Calculated properties

With rev-vdW-DF2, we obtain for Ru(Me-amd)2(CO)2 adsorbed on Al-terminated RuAl(100) precovered with 4.3 C2H5 per nm² (1.61 nm² cell, Me-amd: N,N'-dimethylacetamidinate) a shortest adsorbate-to-substrate O–Al bond distance of 2.10 angstrom, a max. Ru-N bond length (adsorbate) of 2.13 angstrom, a max. C-N bond length (adsorbate) of 1.45 angstrom, a C-C bond length of the adsorbed species of 1.50 angstrom, a max. Ru-C bond length (adsorbate) of 1.88 angstrom and a max. C-O bond length (adsorbate) of 1.19 angstrom.
With r²SCAN+rVV10, we obtain for OH adsorbed on bare amorphous Al2O3 (coverage 0.90 per nm², intact) (remark: one small patch, and a learned potential made the glass; a bond of the surface opens) a shortest O(adsorbate)-Al(surface) bond length of 1.84 angstrom and a largest change in oxygen-hydrogen bond length on adsorption of -0.014 angstrom.